Formula & Space group & System & Method & Remark & E_f [eV] \\
\hline
ordered ZnS0.25Se0.75 & I-42m, tetragonal & neutral Se monovacancy (site 2 of 2), vs. pure elements, 32 atoms/cell & MACE-MPA-0 (machine-learned potential) & - & 3.38 \\
Pb2Bi2S3Po2 & P-3m1, trigonal & neutral Pb antisite on the S site (next to 3 Bi and 3 Pb), vs. pure elements, 36 atoms/cell & LDA & doubtful: it includes the strain energy of another functional's geometry & 2.67 \\
Ca2AgZn4Ge3 & P-4m2 & neutral Ag-on-Zn antisite (site 3 of 3), 30-atom cell, from the pure elements & HSE06 & doubtful: it includes the strain energy of another functional's geometry & 0.41 \\
elpasolite Rb2NaVF6 & - & neutral F monovacancy, vs. pure elements, 30 atoms/cell & HSE06 & doubtful: it includes the strain energy of another functional's geometry & 6.01 \\